| compound | system | method | remark | result |
|---|---|---|---|---|
| the reaction cyclo[C(O)CCHCHCHCH]* → cyclo[CCCHCHCHCH]* + O* on Ir(100) | - | harmonic transition-state theory on RPBE//rev-vdW-DF2 | - | log₁₀ of the forward rate constant kf (s⁻¹) at 200 °C 3.9; log₁₀ of the forward rate constant kf (s⁻¹) at 300 °C 5.7; log₁₀ of the forward rate constant kf (s⁻¹) at 400 °C 7.0; log10 kb (s⁻¹ per site, unit coverages) at 300 °C 0.0 |
| elementary step MoO₂F₂* → MoOF₂* + O* on F-covered Mo(110) with 10.7 preadsorbed F atoms per nm² | simulation cell of 1.12 nm² in the surface plane | harmonic transition-state theory on optB88-vdW//rev-vdW-DF2 | the same calculation in rev-vdW-DF2 missed its lab check on clean surfaces' barriers; the layer rearranges into a higher form than its reference, and a lower one may exist; the layer has a lower arrangement that the search missed; only an estimate, as no saddle converged; may be too fast, as any rise to the separated fragments isn't counted | log₁₀ of the forward rate constant kf (s⁻¹) at 200 °C 10.2; log₁₀ of the forward rate constant kf (s⁻¹) at 300 °C 10.6; log₁₀ of the forward rate constant kf (s⁻¹) at 400 °C 10.9 |
| NbI₅* dissociation to NbI₄* + I* on the (101̄2) face of Si-terminated NbSi₂ carrying 6.5 CH₃ per nm² | simulation cell of 1.53 nm² in the surface plane | harmonic transition-state theory on optB88-vdW//rev-vdW-DF2 | the same calculation in rev-vdW-DF2 missed its lab check on clean surfaces' barriers; the surface itself rearranges; includes a transfer of charge that depends on the cell, and is probably overstated; the barrier may be far too high, as the path may not begin at the reactant's lowest pose; the layer rearranges into a higher form than its reference, and a lower one may exist; may include a further rebuilding of the surface; may be too fast, as any rise to the separated fragments isn't counted | log₁₀ of the forward rate constant kf (s⁻¹) at 200 °C -13.5; log₁₀ of the forward rate constant kf (s⁻¹) at 300 °C -9.2; log₁₀ of the forward rate constant kf (s⁻¹) at 400 °C -6.2 |
| Al(CH₃)F₂* splitting into AlF₂* and CH₃* on the (110) facet of D0₂₃-ZrAl₃, Al-terminated | - | harmonic transition-state theory on optB88-vdW//rev-vdW-DF2 | the same calculation in rev-vdW-DF2 missed its lab check on barriers | log₁₀ of the forward rate constant kf (s⁻¹) at 200 °C 8.0; log₁₀ of the forward rate constant kf (s⁻¹) at 300 °C 8.9; log₁₀ of the forward rate constant kf (s⁻¹) at 400 °C 9.5; log10 kb (s⁻¹ per site, unit coverages) at 300 °C 12.4; log10 of the reactive sticking coefficient at 300 °C 0.0 |
| Rh(CH₂CHCH₂)₃* + O* -> Rh(CH₂CHCH₂)₂(CH₂CHCH)* + OH* on Rh (100) | - | harmonic transition-state theory on optB88-vdW//rev-vdW-DF2 | the same calculation in rev-vdW-DF2 missed its lab check on barriers; a bond is so stretched that an adsorbate may be little more than its pieces; the barrier may be far too high, as the path may not begin at the reactant's lowest pose | base-10 logarithm of the per-site forward rate constant in s⁻¹ at 200 °C and unit coverages 3.5; base-10 logarithm of the per-site forward rate constant in s⁻¹ at 300 °C and unit coverages 5.0; base-10 logarithm of the per-site forward rate constant in s⁻¹ at 400 °C and unit coverages 6.1; log10 kb (s⁻¹ per site, unit coverages) at 300 °C 0.9 |
| the reaction H2O* → OH* + H* on Ru(10-15) precovered with 1.8 PhEt per nm² | 1.69 nm² cell, PhEt: ethylbenzene | harmonic transition-state theory on rev-vdW-DF2 | this method missed its lab check on clean surfaces' barriers | log₁₀ of the forward rate constant kf (s⁻¹) at 200 °C 7.5; log₁₀ of the forward rate constant kf (s⁻¹) at 300 °C 8.4; log₁₀ of the forward rate constant kf (s⁻¹) at 400 °C 9.1; log10 kb (s⁻¹ per site, unit coverages) at 300 °C 0.3 |
| CH₂CH* → C₂H₂* + H* on η2-CuAl(001) (Al/Cu-terminated, axis convention b < c < a) | - | harmonic transition-state theory on rev-vdW-DF2 | this method missed its lab check on barriers | log₁₀ of the forward rate constant kf (s⁻¹) at 200 °C 4.1; log₁₀ of the forward rate constant kf (s⁻¹) at 300 °C 5.8; log₁₀ of the forward rate constant kf (s⁻¹) at 400 °C 6.9; log10 kb (s⁻¹ per site, unit coverages) at 300 °C 6.3 |
| the reaction RuF5* + AlCl2* → RuF4* + AlCl2F* on Al/Ru-terminated RuAl(110) | - | harmonic transition-state theory on r²SCAN+rVV10//rev-vdW-DF2 | the same calculation in rev-vdW-DF2 missed its lab check on barriers; the slab's lower magnetic state isn't used | base-10 logarithm of the per-site forward rate constant in s⁻¹ at 200 °C and unit coverages 8.8; base-10 logarithm of the per-site forward rate constant in s⁻¹ at 300 °C and unit coverages 9.4; base-10 logarithm of the per-site forward rate constant in s⁻¹ at 400 °C and unit coverages 9.8 |
| reaction Ti(CH3)2Cp2* + H* → Ti(CH3)Cp2* + CH4* on Si/Ti-terminated C54-TiSi2(131) (axes a < b < c) | - | harmonic transition-state theory on r²SCAN+rVV10//rev-vdW-DF2 | the same calculation in rev-vdW-DF2 missed its lab check on barriers; only an estimate, as no saddle converged | base-10 logarithm of the per-site forward rate constant in s⁻¹ at 200 °C and unit coverages 5.4; base-10 logarithm of the per-site forward rate constant in s⁻¹ at 300 °C and unit coverages 7.0; base-10 logarithm of the per-site forward rate constant in s⁻¹ at 400 °C and unit coverages 8.2 |
| CCHCHCHO* + O* -> CCHCHCO* + OH* on Pt (111) | - | harmonic transition-state theory on RPBE//rev-vdW-DF2 | - | base-10 logarithm of the per-site forward rate constant in s⁻¹ at 200 °C and unit coverages 3.2; base-10 logarithm of the per-site forward rate constant in s⁻¹ at 300 °C and unit coverages 4.9; base-10 logarithm of the per-site forward rate constant in s⁻¹ at 400 °C and unit coverages 6.1; log10 kb (s⁻¹ per site, unit coverages) at 300 °C -3.7 |
| the reaction Al(Me-amd)I2* → Al(Me-amd)I* + I* on Al-terminated NiAl(100) | Me-amd: N,N'-dimethylacetamidinate | harmonic transition-state theory on RPBE//rev-vdW-DF2 | a bond is so stretched that an adsorbate may be little more than its pieces; close to its periodic image, so may depend on the cell's size; no saddle was found on the path | log₁₀ of the forward rate constant kf (s⁻¹) at 200 °C 11.3; log₁₀ of the forward rate constant kf (s⁻¹) at 300 °C 11.7; log₁₀ of the forward rate constant kf (s⁻¹) at 400 °C 11.9 |
| the reaction SiH3I* → SiH2I* + H* on Si-terminated HfSi(210) (axes b < c < a) | - | harmonic transition-state theory on RPBE//rev-vdW-DF2 | the barrier may be far too high, as the path may not begin at the reactant's lowest pose; it probably has a faster way to split | log₁₀ of the forward rate constant kf (s⁻¹) at 200 °C 9.2; log₁₀ of the forward rate constant kf (s⁻¹) at 300 °C 9.9; log₁₀ of the forward rate constant kf (s⁻¹) at 400 °C 10.5; log10 kb (s⁻¹ per site, unit coverages) at 300 °C 10.1; log10 of the reactive sticking coefficient at 300 °C 0.0 |
| the reaction Co(CH2CHCH2)(CO)3* → Co(CH2CHCH2)(CO)2* + CO* on Co/Si-terminated CoSi2(110) | - | harmonic transition-state theory on rev-vdW-DF2 | this method missed its lab check on barriers; an adsorbed state has a lower form, perhaps behind a barrier; DFT didn't follow the whole path | log₁₀ of the forward rate constant kf (s⁻¹) at 200 °C 10.4; log₁₀ of the forward rate constant kf (s⁻¹) at 300 °C 10.6; log₁₀ of the forward rate constant kf (s⁻¹) at 400 °C 10.8 |
| SiH₂I₂* dissociation into SiHI₂* and H* on Si-terminated TaSi₂(101̄2) with 9.2 preadsorbed Cl atoms per nm² | simulation cell of 1.53 nm² in the surface plane | harmonic transition-state theory on r²SCAN+rVV10//rev-vdW-DF2 | the same calculation in rev-vdW-DF2 missed its lab check on clean surfaces' barriers; the surface itself rearranges; the layer rearranges into a lower form than its reference; it may split as it lands; the layer has a lower arrangement that the search missed; counts from the reactant's rearranged layer; the top may be too high, as its layer is in a higher form than the reactant's; may include a further rebuilding of the surface; the layer is metastable | log₁₀ of the forward rate constant kf (s⁻¹) at 200 °C -11.3; log₁₀ of the forward rate constant kf (s⁻¹) at 300 °C -7.1; log₁₀ of the forward rate constant kf (s⁻¹) at 400 °C -4.1 |
| reaction Co(Me-amd)2* → Co(CH3NC(CH3)NCH2)(Me-amd)* + H* on Co/Si-terminated CoSi(100) precovered with 3.8 I per nm² | 1.56 nm² cell, Me-amd: N,N'-dimethylacetamidinate | harmonic transition-state theory on r²SCAN+rVV10//rev-vdW-DF2 | the same calculation in rev-vdW-DF2 missed its lab check on clean surfaces' barriers; the energy of spin polarization is rev-vdW-DF2's; the barrier may be far too high, as the path may not begin at the reactant's lowest pose; the search may have missed a lower arrangement of the layer; the slab's lower magnetic state isn't used; may be too fast, as any rise to the separated fragments isn't counted; may be bound too weakly, as this method favours another spin | log₁₀ of the forward rate constant kf (s⁻¹) at 200 °C -3.0; log₁₀ of the forward rate constant kf (s⁻¹) at 300 °C -0.1; log₁₀ of the forward rate constant kf (s⁻¹) at 400 °C 2.0 |
| reaction Ni(CH2CHCH2)(Cp)* → Ni(CH2CCH2)(Cp)* + H* on Ni-terminated δ-Ni2Si(100) (axes b < a < c) | - | harmonic transition-state theory on RPBE//rev-vdW-DF2 | an adsorbate's ring lies on the surface, and has nearly left its metal; the barrier may be too low, as DFT didn't follow the whole path; DFT didn't follow the whole path | log₁₀ of the forward rate constant kf (s⁻¹) at 200 °C -2.9; log₁₀ of the forward rate constant kf (s⁻¹) at 300 °C -0.1; log₁₀ of the forward rate constant kf (s⁻¹) at 400 °C 1.9; log10 kb (s⁻¹ per site, unit coverages) at 300 °C 2.4 |
| the reaction Hf(CH3O)(MeCp)2(NH3)* → Hf(CH3O)(MeCp)2(NH2)* + H* on Hf/N-terminated HfN(100) | - | harmonic transition-state theory on optB88-vdW//rev-vdW-DF2 | the same calculation in rev-vdW-DF2 missed its lab check on barriers | log₁₀ of the forward rate constant kf (s⁻¹) at 200 °C 8.2; log₁₀ of the forward rate constant kf (s⁻¹) at 300 °C 9.0; log₁₀ of the forward rate constant kf (s⁻¹) at 400 °C 9.5; log10 kb (s⁻¹ per site, unit coverages) at 300 °C -7.6 |
| reaction Ni(tmeda)Cl* + AlH3Cl* → NiH(tmeda)Cl* + AlH2Cl* on Al-terminated Ni2Al3(10-11) | tmeda: tetramethylethylenediamine | harmonic transition-state theory on optB88-vdW//rev-vdW-DF2 | the same calculation in rev-vdW-DF2 missed its lab check on barriers; the barrier may be far too high, as the path may not begin at the reactant's lowest pose; only an estimate, as no saddle converged | base-10 logarithm of the per-site forward rate constant in s⁻¹ at 200 °C and unit coverages 7.5; base-10 logarithm of the per-site forward rate constant in s⁻¹ at 300 °C and unit coverages 8.5; base-10 logarithm of the per-site forward rate constant in s⁻¹ at 400 °C and unit coverages 9.2; log10 kb (s⁻¹ per site, unit coverages) at 300 °C 7.3 |
| reaction Al(EtCp)I* → AlI* + (EtCp)* on Al/Ir-terminated IrAl(110) | - | harmonic transition-state theory on optB88-vdW//rev-vdW-DF2 | the same calculation in rev-vdW-DF2 missed its lab check on barriers; an adsorbate's ring lies on the surface, and has nearly left its metal | log₁₀ of the forward rate constant kf (s⁻¹) at 200 °C 11.2; log₁₀ of the forward rate constant kf (s⁻¹) at 300 °C 11.6; log₁₀ of the forward rate constant kf (s⁻¹) at 400 °C 11.9 |
| elementary step MoNBr₂* + H* → MoNBr* + HBr* on β-Mo₂N(001) with mixed Mo/N termination | - | harmonic transition-state theory on optB88-vdW//rev-vdW-DF2 | the same calculation in rev-vdW-DF2 missed its lab check on barriers; no saddle, and the path may rise further | base-10 logarithm of the per-site forward rate constant in s⁻¹ at 200 °C and unit coverages -11.7; base-10 logarithm of the per-site forward rate constant in s⁻¹ at 300 °C and unit coverages -7.2; base-10 logarithm of the per-site forward rate constant in s⁻¹ at 400 °C and unit coverages -4.1; log10 kb (s⁻¹ per site, unit coverages) at 300 °C 7.4 |
| reaction Al(iPr-amd)(CH3)* → Al(iPr-amd)* + CH3* on Al/Cu-terminated θ-CuAl2(101) | iPr-amd: N,N'-diisopropylacetamidinate | harmonic transition-state theory on rev-vdW-DF2 | this method missed its lab check on barriers | log₁₀ of the forward rate constant kf (s⁻¹) at 200 °C 6.9; log₁₀ of the forward rate constant kf (s⁻¹) at 300 °C 8.0; log₁₀ of the forward rate constant kf (s⁻¹) at 400 °C 8.9; log10 kb (s⁻¹ per site, unit coverages) at 300 °C 9.9 |
| elementary step SiH₄(ads) + Br(ads) → SiH₃(ads) + HBr(ads) on Si-terminated Mo₃Si(110) at a precoverage of 7.4 Br nm⁻² | simulation cell of 1.35 nm² in the surface plane | harmonic transition-state theory on r²SCAN+rVV10//rev-vdW-DF2 | the same calculation in rev-vdW-DF2 missed its lab check on clean surfaces' barriers; the barrier may be too high, as the path starts above the reactants' lowest state; the layer rearranges into a higher form than its reference, and a lower one may exist; only an estimate, as no saddle converged | base-10 logarithm of the per-site forward rate constant in s⁻¹ at 200 °C and unit coverages -25.8; base-10 logarithm of the per-site forward rate constant in s⁻¹ at 300 °C and unit coverages -19.5; base-10 logarithm of the per-site forward rate constant in s⁻¹ at 400 °C and unit coverages -15.0 |
| SiHCl₃(ads) → SiCl₃(ads) + H(ads) on MoSi₂(112) (tetragonal, Si termination, I precoverage 5.6 nm⁻²) | simulation cell of 1.24 nm² in the surface plane | harmonic transition-state theory on RPBE//rev-vdW-DF2 | the surface itself rearranges; the barrier may be too high, as the path starts above the reactants' lowest state; the layer rearranges into a higher form than its reference, and a lower one may exist; the search may have missed a lower arrangement of the layer; may be too fast, as any rise to the separated fragments isn't counted; the reactant is unbound in this method, so this means little | log₁₀ of the forward rate constant kf (s⁻¹) at 200 °C -23.5; log₁₀ of the forward rate constant kf (s⁻¹) at 300 °C -17.2; log₁₀ of the forward rate constant kf (s⁻¹) at 400 °C -12.8 |